First-principles data

wurtzite GaN (P63mc), Tc on Ga's site, charge +1, spin 1/2, about Cs symmetry, nucleus: Ga with 4 N at 1.93 to 1.98 Å, 3.15 Å from the atom with the most spin, mean of 4 alike
functional: HSE
remark: the isotropic part lacks core polarization
principal value of A(⁶⁹Ga) closest to zero: 16.8 MHz
⁶⁹Ga principal hyperfine coupling constant (second largest in magnitude): 17.2 MHz
⁶⁹Ga A-tensor eigenvalue of largest magnitude: 22.5 MHz

β-Ga2O3, defect pair of a Ca dopant on a Ga site and a Zr dopant on a Ga site, charge +1, spin 1/2, on the Ga site with 6 O at a mean 2.00 Å and the Ga site with 6 O at a mean 2.00 Å, about C1 symmetry, nucleus: Ga with 4 O at 1.80 to 1.91 Å, 1.91 Å from the atom with the most spin
functional: HSE
remark: the isotropic part lacks core polarization
principal value of A(⁶⁹Ga) closest to zero: -69.5 MHz
⁶⁹Ga principal hyperfine coupling constant (second largest in magnitude): -74.0 MHz
⁶⁹Ga A-tensor eigenvalue of largest magnitude: -76.0 MHz

MgO, defect pair of a Ga dopant on a Mg site and a Sc dopant on a Mg site, charge -1, spin 1/2, about C2v symmetry, nucleus: Ga with 6 O at 2.19 to 2.44 Å, part of the defect, 2.71 Å from the atom with the most spin
functional: HSE
remark: the isotropic part lacks core polarization
principal value of A(⁶⁹Ga) closest to zero: -560 MHz
⁶⁹Ga principal hyperfine coupling constant (second largest in magnitude): -578 MHz
⁶⁹Ga A-tensor eigenvalue of largest magnitude: -597 MHz

GaAs, W dopant on a Ga site, charge 0, spin 1/2, about D2d symmetry, nucleus: Ga with 4 As at 2.45 to 2.47 Å, 4.02 Å from the atom with the most spin, mean of 4 alike
functional: HSE
remark: the ground state is unsure; the isotropic part lacks core polarization
principal value of A(⁶⁹Ga) closest to zero: 126 MHz
⁶⁹Ga principal hyperfine coupling constant (second largest in magnitude): 126 MHz
⁶⁹Ga A-tensor eigenvalue of largest magnitude: 145 MHz

GaP, Au dopant on a Ga site, charge -1, spin 1/2, about Cs symmetry, nucleus: Ga with 4 P at 2.35 to 2.38 Å, 5.87 Å from the atom with the most spin, mean of 2 alike
functional: HSE
remark: the isotropic part lacks core polarization
principal value of A(⁶⁹Ga) closest to zero: 28.8 MHz
⁶⁹Ga principal hyperfine coupling constant (second largest in magnitude): 30.1 MHz
⁶⁹Ga A-tensor eigenvalue of largest magnitude: 46.4 MHz

AlN, defect pair of a Ga dopant on an Al site and interstitial N, charge +2, spin 1/2, about C1 symmetry, nucleus: Ga with 3 N at 1.86 to 1.87 Å, part of the defect, 2.44 Å from the atom with the most spin
functional: HSE
remark: the isotropic part lacks core polarization
principal value of A(⁶⁹Ga) closest to zero: 0.83 MHz
⁶⁹Ga principal hyperfine coupling constant (second largest in magnitude): 1.04 MHz
⁶⁹Ga A-tensor eigenvalue of largest magnitude: 1.67 MHz

θ-Al2O3 (C2/m), Ga on Al's site next to a vacancy of Al, charge -2, spin 1/2, on the Al site with 4 O at a mean 1.77 Å and the Al site with 4 O at a mean 1.77 Å, about C1 symmetry, nucleus: Ga with 4 O at 1.82 to 1.88 Å, part of the defect, 6.04 Å from the atom with the most spin
functional: HSE
remark: the isotropic part lacks core polarization
principal value of A(⁶⁹Ga) closest to zero: -0.08 MHz
⁶⁹Ga principal hyperfine coupling constant (second largest in magnitude): -0.09 MHz
⁶⁹Ga A-tensor eigenvalue of largest magnitude: 0.13 MHz